When SnGaLaO$_{5}$ in Pbam is calculated with DFT (r2SCAN), the shear modulus is 68 GPa and the Young's modulus is 178 GPa.
We ran DFT (r2SCAN) on ZrLiSe$_{2}$ in Fd-3m and found that its shear modulus is 36 GPa and its Young's modulus is 89 GPa.
When NdOBr in P4/nmm is calculated with r2SCAN+rVV10, the shear modulus is 32 GPa and the Young's modulus is 79 GPa.
We ran DFT (r2SCAN) on Lu3Sc2Al3O12 in Ia-3d and found that its shear modulus is 92 GPa and its Young's modulus is 235 GPa.